Computed values

hexagonal LaPdTl(10$\bar{1}$0) (space group P$\bar{6}$2m), LaPdTl-terminated, with Tl beneath and, on the other side, Tl-terminated, with Pd beneath | r2SCAN | mean E$_{surf}$: 1.03 J/m² | mean surface stress (f$_{xx}$ + f$_{yy}$)/2 (tension positive): 1.0 N/m
tetragonal Sc$_{6}$MgIn(101) (space group P4/mmm), ScMg-terminated, with 2 Sc beneath and, on the other side, terminated by 2 Sc, with ScIn beneath | r2SCAN | mean E$_{surf}$: 1.36 J/m² | mean surface stress (f$_{xx}$ + f$_{yy}$)/2 (tension positive): 1.0 N/m